Simulation summary

the product complex of the gas-phase ligand exchange Al(CH3)2Cl + Si2H6 → AlH(CH3)2 + SiH3SiH2Cl (singlet) was studied in ωB97X-D3(BJ), where its interatomic distance R(Al-Cl) for the bond cleaved during the reaction equals 2.51 Å, its Mayer bond order of the reaction's scissile Al–Cl bond equals 0.34, its interatomic distance R(Si-H) for the bond cleaved during the reaction equals 2.63 Å, its Mayer bond order of the reaction's scissile Si–H bond equals 0.05, its distance between the Al and H atoms that become bonded in the reaction equals 1.61 Å and its Mayer bond index of the Al-H bond that the reaction creates equals 0.82. Within ωB97X-D3(BJ), gaseous AlCl(NHtBu)⁺ (singlet, rearranged, cation of: (tert-butylamido)chloroaluminium) is found to have a distance between Al and Cl of 2.018 Å and a distance between Al and N of 1.712 Å. the AlCl3 + HCOOH → Al(HCOO)Cl2 + HCl protolysis transition state in the gas phase (along the singlet reaction coordinate) was studied in ωB97X-D3(BJ), where its r_Al–Cl (breaking bond) equals 2.50 Å, its Al–Cl Mayer BO (bond being broken) equals 0.43, its r_H–O (breaking bond) equals 2.20 Å, its H–O Mayer BO (bond being broken) equals 0.00, its distance between the Al and O atoms of the bond being made equals 1.81 Å and its Mayer bond order of the developing aluminum–oxygen bond equals 1.09. Within ωB97X-D3(BJ), gaseous AlCl2(StBu)⁺ (doublet, cation of: (tert-butanethiolato)dichloroaluminium) is found to have a center-to-ligand Al-Cl separation of 2.039 Å, a distance between Al and S of 2.299 Å, a Cl-Al-Cl bond angle of 134 deg, a min ∠Cl-Al-S of 112 deg and a maximum Cl–Al–S valence angle of 113 deg. gaseous AlCl2Br was studied in PBE0-D3(BJ), where its R(Al-Cl), central atom-ligand equals 2.070 Å, its R(Al-Br), central atom-ligand equals 2.220 Å, its IAO atomic charge at the Al center equals 0.97 e and its q_Bader(Al), central atom equals 2.37 e. the complex of NbHCl4 with Al(CH3)2Cl formed when NbCl5 and AlH(CH3)2 exchange ligands in the gas phase (singlet spin state) was studied in ωB97X-D3(BJ), where its distance between the Al and Cl atoms that become bonded in the reaction equals 2.29 Å and its Mayer bond index of the Al-Cl bond that the reaction creates equals 0.59. Within ωB97X-D3(BJ), the reactant complex of the gas-phase protolysis AlCl3 + HN(CH3)2 → Al(N(CH3)2)Cl2 + HCl (singlet) is found to have an interatomic distance R(Al-Cl) for the bond cleaved during the reaction of 2.11 Å, a Mayer bond order of the reaction's scissile Al–Cl bond of 1.14, an interatomic distance R(H-N) for the bond cleaved during the reaction of 1.02 Å, a Mayer bond order of the reaction's scissile H–N bond of 0.93, a distance between the Al and N atoms that become bonded in the reaction of 1.99 Å and a Mayer bond index of the Al-N bond that the reaction creates of 0.63. gaseous AlCl2(O2CH) was studied in PBE0-D3(BJ), where its R(Al-Cl), central atom-ligand equals 2.077 Å, its R(Al-O), central atom-ligand equals 1.890 Å, its IAO atomic charge at the Al center equals 1.19 e and its q_Bader(Al), central atom equals 2.47 e. Within ωB97X-D3(BJ), gaseous AlCl2(StBu) (name: (tert-butanethiolato)dichloroaluminium) is found to have a center-to-ligand Al-Cl separation of 2.085 Å, a distance between Al and S of 2.140 Å, a Cl-Al-Cl bond angle of 117 deg, a min ∠Cl-Al-S of 116 deg and a maximum Cl–Al–S valence angle of 127 deg. gaseous AlCl2(NEt2) was studied in PBE0-D3(BJ), where its R(Al-Cl), central atom-ligand equals 2.085 Å, its R(Al-N), central atom-ligand equals 1.752 Å, its IAO atomic charge at the Al center equals 1.07 e and its q_Bader(Al), central atom equals 2.40 e. an intermediate formed when NbCl5 undergoes gas-phase ligand exchange with AlI3 to yield NbCl4I and AlClI2 (spin multiplicity 1, containing both the breaking and the forming bonds) was studied in ωB97X-D3(BJ), where its distance between the Al and Cl atoms that become bonded in the reaction equals 2.23 Å and its Mayer bond index of the Al-Cl bond that the reaction creates equals 0.74. Within ωB97X-D3(BJ), the complex of Sn(C2H5)Cl3 with Al(C2H5)2Cl formed when SnCl4 and Al(C2H5)3 exchange ligands in the gas phase (singlet spin state) is found to have a distance between the Al and Cl atoms that become bonded in the reaction of 2.20 Å and a Mayer bond index of the Al-Cl bond that the reaction creates of 0.82. gaseous AlCl2(NHMe) (name: dichloro(methylamido)aluminium) was studied in ωB97X-D3(BJ), where its center-to-ligand Al-Cl separation equals 2.081 Å, its distance between Al and N equals 1.748 Å, its Cl-Al-Cl bond angle equals 120 deg and its chlorine–aluminum–nitrogen angle equals 120 deg. Within ωB97X-D3(BJ), gaseous AlCl2(NEtMe) (name: dichloro(ethylmethylamido)aluminium) is found to have a center-to-ligand Al-Cl separation of 2.084 Å, a distance between Al and N of 1.750 Å, a Cl-Al-Cl bond angle of 119 deg, a min ∠Cl-Al-N of 120 deg and a maximum Cl–Al–N valence angle of 121 deg. Within ωB97X-D3(BJ), the complex of MoH(O)Cl2 with AlH2Cl formed when MoOCl3 and AlH3 exchange ligands in the gas phase (spin doublet) is found to have a distance between the Al and Cl atoms that become bonded in the reaction of 2.09 Å and a Mayer bond index of the Al-Cl bond that the reaction creates of 1.20. Within ωB97X-D3(BJ), the reactant complex of the gas-phase ligand exchange NbCl5 + AlH(CH3)2 → NbHCl4 + Al(CH3)2Cl (singlet) is found to have a distance between the Al and Cl atoms that become bonded in the reaction of 2.23 Å and a Mayer bond index of the Al-Cl bond that the reaction creates of 0.66.